Calculated properties

a-InGaZnO4, Zn atom (neighbours O at 1.91, 1.98 and 2.01 Å; H at 1.74 Å; nearest metal Ga at 2.91 Å; 1.74 Å from the defect) at an O vacancy holding two H (charge +2; as one H on metal and a hydroxyl; the missing O was bonded to 2 In, 1 Ga and 1 Zn; nearest metals In at 2.0 Å, Zn at 2.1 Å, Ga at 2.3 Å, In at 2.8 Å and Zn at 3.2 Å); HSE06 on r2SCAN geometries (remark: such values missed their lab check; a learned potential made the glass; the sign means little, as η is near 1); ⁶⁷Zn C_Q: -18.1 MHz; ηQ: 0.87
SiO2 (amorphous, ordinary density, from bond switching), one Ar atom, at one cell's lowest site, centred 3.2 Å from the nearest atom of the undisturbed glass, closest contact Ar to O 3.22 Å; r2SCAN+rVV10 (remark: not checked against measurements; the glass is a bond-switching model); E_sol (vs. free gas, < 0 if bound): -0.25 eV; zero-point energy (ZPE) contribution to the energy of solution: 0.01 eV